First-principles data

crystal & space group & case & functional & remark & result \\
\hline
Zr3Co8Ni & Cm & Zr_Co⁰ defect (site 1 of 4), supercell size: 36 atoms & HSE06 & - & DOS near E_F (about ±0.4 eV) 0.392 states/eV per atom; spin polarization around the Fermi energy 12.46 %; total magnetization of the cell 33.06 μB; largest single-site spin moment (m_max) 1.942 μB \\
Ir3Co4Ag & P2/m & Fe_Co defect (site 1 of 3), 1 out of 16 & r2SCAN & - & DOS near E_F (about ±0.4 eV) 0.876 states/eV per atom; spin polarization around the Fermi energy -53.44 %; total magnetization of the cell 39.71 μB; largest single-site spin moment (m_max) 3.257 μB \\
ordered CuIn1.5Ga0.5 & P-4m2 & Va_In⁰ defect (site 2 of 3), supercell size: 24 atoms & r2SCAN+D3(BJ)-ATM & - & DOS near E_F (about ±0.4 eV) 0.354 states/eV per atom \\
Ba4Cu3Zn & Pmm2 & - & r2SCAN & doubtful: it relaxed to a cell whose proportions differ from the given one's by over 8% & DOS near E_F (about ±0.4 eV) 0.764 states/eV per atom \\
Ca3Cu4Si2 & C2/m & Si_Cu⁰ defect (next to 2 Cu and 1 Si), supercell size: 27 atoms & LDA & - & DOS near E_F (about ±0.4 eV) 0.429 states/eV per atom \\
Sr2Ir4InGe3 & C222 & - & r2SCAN-L & - & DOS near E_F (about ±0.4 eV) 0.442 states/eV per atom \\
awaruite (Ni3Fe) & - & Ta_Fe defect, 1 out of 8 & LDA & - & DOS near E_F (about ±0.4 eV) 1.017 states/eV per atom; spin polarization around the Fermi energy -50.32 %; total magnetization of the cell 32.07 μB; largest single-site spin moment (m_max) 2.834 μB \\
ScHfZn2 & P4/mmm & - & r2SCAN & - & DOS near E_F (about ±0.4 eV) 0.679 states/eV per atom \\